First-principles data

short-circuited W(110)/Hf₀.₅Zr₀.₅O₂(001)/W(110) capacitor with a polar Pca2_1 film, 8 cation planes thick, ordered alloy, bcc W strained to fit the film, abrupt single-domain model, polarization counted from cubic fluorite, with Mo in place of the metal of the electrode's first plane at its top interface, at the top electrode by PBEsol on r²SCAN+rVV10 geometries (remark: the same calculation in r2SCAN+rVV10 missed its lab check; includes any change in the interface's bonding) => electron barrier change ΔΦ_n upon polarization switching (away from the electrode minus toward it) 0.00 eV
short-circuited Mo(110)/Hf₀.₅Zr₀.₅O₂(001)/Mo(110) capacitor with a polar Pca2_1 film, 8 cation planes thick, ordered alloy, bcc Mo strained to fit the film, abrupt single-domain model, polarization counted from cubic fluorite, with 1/2 O added and 1/2 H added for each outermost cation at its top interface, at the top electrode by LDA on r²SCAN+rVV10 geometries (remark: the same calculation in r2SCAN+rVV10 missed its lab check; includes any change in the interface's bonding) => electron barrier change ΔΦ_n upon polarization switching (away from the electrode minus toward it) 0.18 eV